{"formula": "K8SnPbI12", "sg": "P2/m", "xc": "PBE", "remark": "doubtful: it includes the strain energy of another functional's geometry", "enthalpy of mixing ΔH_mix from the Pbam end members K₄PbI₆ and K₄SnI₆ [meV atom⁻¹]": -0.011}